{"compound": "aqueous [La(C5H7O2)(H2O)7]²⁺", "system": "tricapped trigonal prismatic, singlet, ligand bound by 2 carbonyl O; ligand, in any protonation state: acetylacetonate", "method": "ωB97M-V/SMD//B3LYP-D4 with no outer waters", "lowest Wiberg bond order from La to the ligand's carbonyl O": 0.33, "highest Wiberg bond order from La to the ligand's carbonyl O": 0.36, "lowest La–O(H2O) WBI": 0.22, "La–H₂O Wiberg bond order (highest value)": 0.24}